Simulation summary

AlMe2(OiPr) adsorbed on AlN(0001), with NH2 on three in four of the top Al atoms and NH3 on the rest, molecularly adsorbed at 1.00 per nm² by r2SCAN+rVV10 (remark: the slab has an unscreened polarization field) => E$_{def}$(surface) 0.78 eV, adsorbate contribution to the deformation energy 0.89 eV, interaction energy of the deformed adsorbate and surface -3.20 eV, nonlocal dispersion contribution to the adsorption energy -0.51 eV
fcc Cu(111) / 7 atomic planes of Ta-terminated rock-salt TaN(111) / 4 atomic planes of hcp Ru(0001) / fcc Cu(111) junction, listed from the bottom up, matched at 13:9:12:13 surface cells, strained by up to 1.6%, each crystal's close-packed rows turned from the last one's by 14° then 30° then 16°, the two leads aligned by LAK + Landauer transport (remark: the same calculation in r2SCAN missed its lab check on sharp joins of pure metals; an idealized interface; a lower structure may exist) => resistance-area product 2.67 fΩ m², mean electron reflectivity 74.8 %, areal Landauer conductance 0.2803 ×10¹⁵ S/m²
isolated neutral V–Cu diatomic system, lowest potential curve found, separated-atom asymptote set to zero by scalar-relativistic PBE0 (remark: not checked against measurements) => E$_{int}$ at R = 1.8 Å 0.796 eV, E$_{int}$ at R = 2 Å -0.735 eV
isolated neutral Se–W diatomic system, lowest potential curve found, separated-atom asymptote set to zero by scalar-relativistic r2SCAN (remark: not checked against measurements) => E$_{int}$ at R = 0.8 Å 506.7 eV, E$_{int}$ at R = 0.9 Å 311.1 eV
antipolar orthorhombic (Pbca) Hf0.5Zr0.5O2 with Ge on 6.25% of the cation sites, clamped to the polar phase's (111) plane at +2% biaxial strain, in its own lowest orientation, one quasi-random Hf15Zr15Ge2O64 cell by r2SCAN (remark: not checked against measurements) => energy difference from the polar Pca2_1 film, E − E$_{film}$(Pca2_1) 47.5 meV per formula unit
amorphous In-Zn oxide (In:Zn = 1:3), O atom (bonded to 2 In and 1 Zn; 2.68 Å from the defect) at interstitial H (charge +1; as a hydroxyl; nearest metals Zn at 2.4 Å, Zn at 2.5 Å, Zn at 2.6 Å, In at 2.7 Å and Zn at 2.8 Å) by LAK on r2SCAN geometries (remark: such values missed their lab check; a learned potential made the glass; includes a lasting rearrangement of the glass) => C_Q (e²qQ/h) of ¹⁷O -3.63 MHz
the reaction O2* → 2 O* on Ir(111) precovered with 1.2 (EtCp) per nm², 1.61 nm² cell by harmonic transition-state theory on optB88-vdW//rev-vdW-DF2 (remark: the same calculation in rev-vdW-DF2 missed its lab check on clean surfaces' barriers; any barrier to entering the layer is left out) => base-10 logarithm of the reaction probability per incident gas molecule at 300 °C, if not blocked by the layer 0.0
vacant O site with 2 N occupying 2 adjacent O sites, near the amorphous SiO$_{2}$/amorphous InGaZnO$_{4}$ interface, within non-crystalline InGaZnO$_{4}$, 1.3 Å from interface no. 1 by HISS (remark: one site in one model; a metastable level in HSE06; the glass itself may hold the carrier; includes a wider rearrangement of the stack; an unsure charge correction; the same calculation in HSE06 missed its lab check) => trap energy E$_{T}$ − E$_{V}$ for the +2/+1 transition, with respect to the a-InGaZnO$_{4}$ valence band 2.70 eV